Simulation summary

AuPdSb<sub>2</sub> (No. 164) / MACE-MPA-0 (machine-learned potential) / C<sub>44</sub>: 20.65 GPa / ν<sub>VRH</sub>: 0.390 / longitudinal sound velocity v<sub>l</sub> (polycrystalline): 3.358 km s⁻¹ / v<sub>t</sub> (polycrystal): 1.427 km s⁻¹ / Debye temperature from elastic wave velocities: 169.4 K